Crystal  Symmetry  Case  Functional  Result
VO(BO3)  R3m  -  r2SCAN+U  mean atomic volume 16.2 Å3/atom
Cs₂CdGeTe₄  Fddd  (001) facet  r2SCAN+rVV10  surface energy per unit area 0.18 J/m^2
V-phase Sc₂AlSi₂  -  -  PBEsol  mean atomic volume 17.0 Å3/atom
LaPr₆Pd  P6̄m2  -  r2SCAN  mass per unit volume 6.43 g cm⁻³; E_hull (compound itself excluded from the hull) 82 meV atom⁻¹; density of states at the Fermi level 1.06 per eV per atom
CsAgSiTe₃  P2₁3  -  r2SCAN+rVV10  shear elastic modulus 6 GPa; elastic modulus (E) 15 GPa
FeNi2  Cmmm  -  r2SCAN  ΔHf -0.11 eV/atom
Be₂SnGeP₄  Pmn2₁  -  r2SCAN  shear elastic modulus 61 GPa; elastic modulus (E) 148 GPa
CaGeN2  R-3m  -  r2SCAN+rVV10  ΔHf -0.58 eV/atom
Se₈S  C2  -  HSE06  calculated direct gap Eg^dir 1.89 eV
TlCuTe₂  P4̄m2  temperature: 300  Boltzmann equation in PET-MAD, on a structure that the potential relaxed and DFT didn't  off-diagonal fraction κOD/κL at 300 K (phonon Boltzmann transport, MLFF) 0.83 %; Γ_4ph/Γ_total of heat-carrying modes (300 K, BTE, ML potential) 17.8 %; MFP below which phonons contribute 50% of κ_lat at 300 K (ML potential, BTE) 71.2 nm; κ_lat (a axis, 300 K, MLIP-BTE) 5.77 W m-1 K-1; phononic thermal conductivity κph parallel to the crystallographic b axis at 300 K from the BTE with a machine learning potential (MLP) 5.77 W m-1 K-1; c-axis phonon thermal conductivity κph at T = 300 K (Boltzmann transport equation, MLFF) 4.10 W m-1 K-1
BaTaNbSe₄  Pbcm  temperature: 300, mass of: Ba, mass: 226.0  Boltzmann equation in r2SCAN, with Ba's mass set to 226  off-diagonal share of the phonon thermal conductivity at 300 K from r2SCAN Boltzmann transport with one atomic species assigned a different mass 1.83 %; four-phonon contribution to the total scattering rate of heat-carrying phonons at 300 K with one element's mass modified (BTE, r2SCAN) 4.0 %; phonon mean free path at 50% cumulative lattice thermal conductivity at 300 K (BTE, r2SCAN, one element's mass changed) 51.4 nm; κph,a (300 K, r2SCAN BTE, modified mass for one atomic species) 4.02 W m-1 K-1; κl,b (300 K, BTE, r2SCAN, mass substitution on one element) 1.83 W m-1 K-1; r²SCAN Boltzmann transport lattice thermal conductivity κ_lat along c at 300 K with an artificial mass for one element 3.49 W m-1 K-1
Li₂PtAl₃O₆  R3̄m  -  r2SCAN  energy width ΔE of the transparent range above the lowest plasmon resonance 0.00 eV; photon-energy span of the hyperbolic band 1.17 eV; CIELAB chroma C*ab 8; lightness index L* 42; CIELAB red–green component 1; b* component in CIE L*a*b* color space -8